First-principles data

Compound	Space group	Theory	Remark	ΔH_mix relative to SrMgZn2F8 (Cmmm) and SrMgZn2H8 (Cmmm) [meV atom⁻¹]
SrMgZn2H4F4	Cmmm	PBEsol	doubtful: the cell and its end members may not have kept one structure	-11.90